We ran HSE06 hybrid DFT on La$_{3}$Zn$_{2}$Ga$_{2}$ [C2/m] and found that its average volume per atom is 25.6 Å^3/atom.
When Ru$_{3}$Mo$_{4}$ [I4/mmm] is calculated with MACE-MPA-0 (machine-learned potential) (remark: doubtful: it relaxed to a cell whose proportions differ from the given one's by over 8%), the frequency of the lowest Γ-point optical mode (negative values denote imaginary frequencies) is 63.84 cm^-1.
When C14H4S12 [P-1] (+2% uniaxial strain along [010]) is calculated with HSE06+D3, the calculated direct gap E$_{g}$,dir is 2.158 eV, the elastic strain energy is 0.129 meV per atom and the axial stress under uniaxial loading (tensile positive) is 0.209 GPa.
When As$_{4}$Se$_{5}$ [P2$_{1}$/m] is calculated with rev-vdW-DF2, the m$_{e}$* is 0.37 m₀.
We ran DFT (PBEsol) on Ga$_{3}$AlP$_{2}$As$_{2}$ [Fmm2] (+0.5% (100) biaxial strain) and found that its elastic strain energy is 0.426 meV per atom and its mean in-plane stress σ$_{∥}$ (positive = tensile) is 0.823 GPa.
We ran TPSS on L12 TiIr$_{3}$ (2 GPa) and found that its DOS near E$_{F}$ (about ±0.2 eV) is 0.680 states/eV per atom and its mean carrier speed at the Fermi energy is 4.768 10⁵ m/s.
When CsMoSO6 [P312] is calculated with SOGGA, the DOS near E$_{F}$ (about ±0.2 eV) is 0.255 states/eV per atom, the spin polarization near the Fermi level is 12.24 % and the maximum atom-resolved spin moment is 0.160 μB.
We ran DFT (PBEsol) on C4H12Cl2CoN20 [P4nc] (at 4 GPa) and found that its frequency of the lowest Γ-point optical mode (negative values denote imaginary frequencies) is 70.29 cm^-1.